Simulation summary

| Compound | Symmetry | System | Method | Calculated band gap [eV] |
|---|---|---|---|---|
| AlPt2Ba2 | R-3m | (11-20)-oriented surface, t_film = 6.5 Å | HISS | 0.00 |
| BiLa2S | R-3m | - | HSE06 hybrid DFT | 0.00 |